With GAM, we obtain for BaSrY4O8 (space group F-43m) a mean electronic dielectric constant ε∞ of 3.731, a n_avg (long-wavelength limit, mean over directions) of 1.932 and a signed birefringence (nε − nω) of 0.000.
With DFT-r2SCAN, we obtain for ordered KSe0.5S0.5 (space group P6_3mc) a mean electronic dielectric constant ε∞ of 3.373 and a n_avg (long-wavelength limit, mean over directions) of 1.837.
With DFT-r2SCAN, we obtain for Cs2Rb2TlBr5 (space group C2) a mean electronic dielectric constant ε∞ of 2.727 and a n_avg (long-wavelength limit, mean over directions) of 1.651.
Calculations on Cd2Zn3Se4Te (space group Imm2) (cell parameters taken from Mg2Zn3Se4Te) with DFT-PBEsol (remark: doubtful) yield a mean electronic dielectric constant ε∞ of 8.117 and a n_avg (long-wavelength limit, mean over directions) of 2.849.
Calculations on Ga5AlN6 (space group Cmmm) ((001)-plane biaxial strain: +2%, cell clamped out of plane) with DFT-PBEsol (remark: doubtful) yield a mean electronic dielectric constant ε∞ of 8.066 and a n_avg (long-wavelength limit, mean over directions) of 2.840.
Calculations on Rb6OTe2 (space group P-3m1) with r2SCAN+D3(BJ)-ATM yield a mean electronic dielectric constant ε∞ of 3.725 and a n_avg (long-wavelength limit, mean over directions) of 1.930.
With DFT-PBEsol, we obtain for Tl2PdClBr3 (space group Amm2) (remark: doubtful) a mean electronic dielectric constant ε∞ of 4.674 and a n_avg (long-wavelength limit, mean over directions) of 2.162.
With r2SCAN+D3(BJ)-ATM, we obtain for NaPtPS4 (space group I4/mcm) a mean electronic dielectric constant ε∞ of 5.154 and a n_avg (long-wavelength limit, mean over directions) of 2.270.
Calculations on Li2BaCaSbAs (space group C2/m) with DFT-PBEsol (remark: doubtful: it relaxed to a cell whose proportions differ from the given one's by over 8%) yield a mean electronic dielectric constant ε∞ of 10.60 and a n_avg (long-wavelength limit, mean over directions) of 3.256.
Calculations on BeAg2TiSe4 (space group I-42m) (cell parameters taken from BeAg2TiS4) with r2SCAN+D3(BJ) (remark: doubtful) yield a mean electronic dielectric constant ε∞ of 9.389 and a n_avg (long-wavelength limit, mean over directions) of 3.064.
Calculations on In4Al3P6As (space group Cm) with r2SCAN+D3(BJ)-ATM yield a mean electronic dielectric constant ε∞ of 8.713 and a n_avg (long-wavelength limit, mean over directions) of 2.952.
With DFT-PBEsol, we obtain for Ba2BeN2 (space group I4/mmm) (remark: doubtful) a mean electronic dielectric constant ε∞ of 6.749 and a n_avg (long-wavelength limit, mean over directions) of 2.598.
With EV93, we obtain for In2Al3As3P2 (space group R3m) (+1% isotropic strain within the (0001) plane) a mean electronic dielectric constant ε∞ of 8.948 and a n_avg (long-wavelength limit, mean over directions) of 2.991.
Calculations on Ca4LaB3O10 (space group Cm) with DFT-PBEsol yield a mean electronic dielectric constant ε∞ of 3.287 and a n_avg (long-wavelength limit, mean over directions) of 1.813.
With DFT-PBEsol, we obtain for BaSr2Lu4O9 (space group R3) a mean electronic dielectric constant ε∞ of 4.208, a n_avg (long-wavelength limit, mean over directions) of 2.051 and a signed birefringence (nε − nω) of 0.032.
With DFT-r2SCAN, we obtain for Na3Bi2SbTe6 (space group C2/m) a mean electronic dielectric constant ε∞ of 12.49 and a n_avg (long-wavelength limit, mean over directions) of 3.534.
With DFT-PBEsol, we obtain for AuRhO2 (space group P6_3/mmc) (remark: doubtful) a mean electronic dielectric constant ε∞ of 15.71, a direction-averaged lattice contribution to the thermal conductivity at 300 K of 59.82 W/(m·K), a phonon thermal conductivity perpendicular to the c-axis at 300 K of 67.45 W/(m·K), a κL along the c axis at 300 K of 44.55 W/(m·K), a direction-averaged lattice contribution to the thermal conductivity at 300 K with every element isotopically pure of 59.88 W/(m·K) and a n_avg (long-wavelength limit, mean over directions) of 3.963.
With DFT-r2SCAN, we obtain for SnSi2Ge3 (space group Cm) (remark: doubtful) a mean electronic dielectric constant ε∞ of 15.28 and a n_avg (long-wavelength limit, mean over directions) of 3.909.
With DFT-PBEsol, we obtain for FrBiCl6 (space group R-3) (remark: doubtful) a mean electronic dielectric constant ε∞ of 3.998 and a n_avg (long-wavelength limit, mean over directions) of 2.000.
With EV93, we obtain for ZnV2O6 (space group C2) a mean electronic dielectric constant ε∞ of 4.407 and a n_avg (long-wavelength limit, mean over directions) of 2.099.
With DFT-r2SCAN, we obtain for GeMg4SeTe4 (space group I4/mmm) (at p = 4 GPa) (remark: doubtful) a mean electronic dielectric constant ε∞ of 12.01 and a n_avg (long-wavelength limit, mean over directions) of 3.465.
Calculations on Al2SnSe (space group I-42d) (+3% isotropic strain within the (110) plane) with DFT-PBEsol (remark: doubtful) yield a mean electronic dielectric constant ε∞ of 14.34 and a n_avg (long-wavelength limit, mean over directions) of 3.787.
Calculations on cubic perovskite CsMgCl3 (space group Pm-3m) with AK13 yield a mean electronic dielectric constant ε∞ of 2.513, a n_avg (long-wavelength limit, mean over directions) of 1.585 and a signed birefringence (nε − nω) of 0.000.
Calculations on Cd2SrS3 (space group Immm) with DFT-PBEsol (remark: doubtful) yield a mean electronic dielectric constant ε∞ of 7.695 and a n_avg (long-wavelength limit, mean over directions) of 2.774.
Calculations on Mg3GeC2N6 (space group C2/m) with DFT (LDA) yield a mean electronic dielectric constant ε∞ of 4.248 and a n_avg (long-wavelength limit, mean over directions) of 2.061.
Calculations on MgBe2ZnSe4 (space group P-42m) with r2SCAN+D3(BJ)-ATM yield a mean electronic dielectric constant ε∞ of 5.451, a n_avg (long-wavelength limit, mean over directions) of 2.335 and a signed birefringence (nε − nω) of 0.023.
Calculations on K2HOCl (space group P2_1/m) with r2SCAN+D3(BJ) yield a mean electronic dielectric constant ε∞ of 2.276 and a n_avg (long-wavelength limit, mean over directions) of 1.509.
Calculations on MgCN2 (space group P63/mmc) (+2.25% shear strain between [1-100] and [0001]) with DFT (LDA) yield a mean electronic dielectric constant ε∞ of 3.365 and a n_avg (long-wavelength limit, mean over directions) of 1.835.
With DFT-PBEsol, we obtain for Rh4Sb3AsSe4 (space group R3) (remark: doubtful) a mean electronic dielectric constant ε∞ of 22.79 and a n_avg (long-wavelength limit, mean over directions) of 4.774.
Calculations on ordered Mg0.5Zn0.5S (space group I-42d) with DFT-PBEsol yield a mean electronic dielectric constant ε∞ of 4.982, a n_avg (long-wavelength limit, mean over directions) of 2.232 and a signed birefringence (nε − nω) of 0.018.
Calculations on Na3Ba2CaP2Bi (space group Amm2) with DFT-r2SCAN (remark: doubtful) yield a mean electronic dielectric constant ε∞ of 8.154 and a n_avg (long-wavelength limit, mean over directions) of 2.856.
With DFT-r2SCAN, we obtain for ordered Mg0.75Hg0.25Se (space group R-3m) (remark: doubtful) a mean electronic dielectric constant ε∞ of 7.776 and a n_avg (long-wavelength limit, mean over directions) of 2.789.